Simulation summary

An O atom (bonded to 1 Ga and 2 Zn; 3.60 Å from the defect) at an O vacancy holding two H (charge 0; as two H on metals; the missing O was bonded to 1 In, 1 Ga and 2 Zn; nearest metals Zn at 1.7 Å, Ga at 1.9 Å, Zn at 2.3 Å, In at 2.4 Å and Zn at 3.5 Å) in amorphous In-Ga-Zn oxide (In:Ga:Zn = 1:3:2) was studied in HSE06 on r2SCAN geometries (remark: such values missed their lab check; a learned potential made the glass), where its ¹⁷O NMR quadrupolar coupling parameter C_Q equals 5.01 MHz.
an unsupported (011) nanosheet comprising 8 cationic layers of orthorhombic Pca21-HfO2 (c is the polar axis, O adatoms bound as peroxide, 3 per 37 Å² on each surface) was studied in PBEsol on r2SCAN+rVV10 geometries (remark: not checked against measurements; includes the effect of the field from its faces' net charge), where its slab energy in excess of the bulk crystal and free O2 at 0 K, divided by the total area of both surfaces equals 2.197 J m⁻² and its ΔE vs. bulk m-phase (P21/c) and free O2 at 0 K equals 696.7 meV per cation.
the reaction Mo(HN(CH3)2)(N(CH3)2)2(NH)* → Mo(N(CH3)2)2(NH)* + HN(CH3)2* on Mo/N-terminated β-Mo2N(001) was studied in r2SCAN+rVV10//rev-vdW-DF2 (remark: the same calculation in rev-vdW-DF2 missed its lab check; the barrier may be too low, as DFT didn't follow the whole path), where its intrinsic activation energy of the surface step, from the adsorbed reactant equals 1.10 eV.
Within DFT-r2SCAN, S segregated to the coincidence interface between Rh(111) and Ti(0001) (lowest-energy site, 1 solute atom per 1.00 nm², 16:13 coincidence of surface unit cells, 13.9° in-plane rotation, Ti strained by 1.6% and 1.6%) (remark: an idealized interface, with no sites tried inside the Ti; a lower, rearranged form isn't counted) is found to have a r_min(S–Rh) measured from the solute of 2.25 Å, a r_min(S–Ti) measured from the solute of 2.28 Å, a Bader charge on the S solute atom of -0.56 e, a magnetic moment of the S solute (Hirshfeld) of 0.00 μB and a Voronoi polyhedral volume of the S solute atom of 12.1 Å³.
Within rev-vdW-DF2//r2SCAN+rVV10, the reaction Hacac → acac* + H* (by O-H scission, opening one of the surface's Si-O bonds; Hacac = acetylacetone (enol)) on amorphous SiO2 with 4.1×10¹⁴ OH/cm² (cell footprint 1.45 nm²) (remark: r2SCAN+rVV10 missed its lab check on barriers; one patch of a glass that a learned potential made; the slab has a lower form) is found to have an E_TS − E_IS, with the adsorbed state as initial state (IS) of 1.42 eV and a transition-state energy relative to the separated reactants of 0.36 eV.
a single interstitial K atom in a-TiO2 (Fermi level in the centre of the gap) was studied in HSE06 on r2SCAN geometries (remark: not checked against measurements; a learned potential made the glass), where its lowest-energy charge state equals 1 e.
Within r2SCAN+rVV10, the reaction H2(g) + Cl* → H* + HCl(g) (exchange with a surface group; the two bonds swap partners) at a surface Si atom on Cl-covered Si0.75Ge0.25(001) 2×1 surface, epitaxially strained by −1.0% to match Si (cell cross-section 2.36 nm² parallel to the surface) (remark: one random arrangement of the alloy) is found to have a zero-point vibrational energy (ZPVE) correction to the barrier height, measured from the adsorbed state of 0.05 eV, a ZPE(TS) − ZPE(separated reactants) of 0.08 eV, a ΔZPE_ads before reaction of 0.03 eV and a zero-point vibrational energy (ZPVE) correction to the reaction energy between separated reactants and separated products of 0.08 eV.
Within optB88-vdW//r2SCAN+rVV10, the reaction HfCp(NMe2)3 → Hf(C5H5)(NMe2)2* + NMe2* (HfCp(NMe2)3 = (cyclopentadienyl)tris(dimethylamido)hafnium) at a full inhibitor layer of acetic acid (bound by AcOH → C2H3O2* + ½ H2; 7.4 per nm²), less one molecule per cell, on bare (110) face of tungsten (cell footprint 1.48 nm²) (remark: not checked against measurements; from a constrained structure, not a true saddle; the inhibitors move aside, over an unknown barrier) is found to have a transition-state energy relative to the separated reactants of 4.65 eV, an E_TS − E_IS, with the adsorbed state as initial state (IS) of 5.31 eV and a shift of the transition-state energy by the inhibitor, inhibited less uninhibited surface, each at its best site of 6.88 eV.
Within DFT-HSE06, Na diffusing interstitially in m-ZrO2 (path: the lowest for long-range travel within one plane, charge +1) (remark: not checked against measurements) is found to have a migration energy barrier of 2.49 eV.
Within PBEsol (partly with r2SCAN force constants) + T-matrix and Boltzmann transport, Cl substituting for N (ClN) in AlN (neutral, Cl relaxed off-center, directionally averaged) (remark: the same calculation in r2SCAN missed its lab check; the change in the bonds probably reaches beyond the atoms calculated; rough, as it's largely extrapolated to long waves) is found to have a lattice thermal conductivity at 300 K for a defect concentration of 1 × 10²¹ cm⁻³ of 23.3 W/mK.
Within scalar-relativistic r2SCAN, the isolated neutral H–Sc diatomic system (b = 0 trajectory on the lowest electronic state found, as a function of relative translational energy) (remark: not checked against measurements) is found to have a distance of closest approach at 1000 eV of 0.1378 Å and a distance of closest approach at 3000 eV of 0.0658 Å.
the gas-phase dissociative ionization e⁻ + In(NHMe) → In⁺ + NHMe + 2 e⁻ was studied in CCSD(T)//ωB97X-D3(BJ) (remark: not checked against measurements), where its reaction threshold energy from thermochemistry at 0 K equals 8.49 eV.